Calculated properties

When F added to a regular Si-Si bond near the interface of SiO2 on Si-strained Si0.75Ge0.25(001) (1.6 Å deep in Si0.75Ge0.25, measured from interface 1) is calculated with HISS (remark: one site in one model; a metastable level in HSE06; its depth differs with its charge; the same calculation in HSE06 missed its lab check), the +1/0 CTL relative to the Si0.75Ge0.25 VBM is 1.17 eV and the 0/-1 CTL relative to the Si0.75Ge0.25 VBM is 0.54 eV.